Simulation summary

Task: estimate the r2SCAN result for Sc2PdCu in Fm-3m.
Answer: N_3d(EF) of Sc in states/(eV·Sc atom) 0.78, N_4d(EF) of Pd in states/(eV·Pd atom) 0.19 and N_3d(EF) of Cu in states/(eV·Cu atom) 0.12

Q: What does r2SCAN give for Co2FeGe in P4/mmm?
A: The unscreened Drude plasma frequency ħω_p is 5.61 eV, the lowest unscreened intraband plasma energy over electric-field directions is 5.53 eV, the ħω of the lowest plasmon is 18.28 eV, the absorptance averaged over the solar spectrum in the opaque limit is 41 %, the VLT (10 nm film) is 17 % and the hyperbolic bandwidth is 0.00 eV.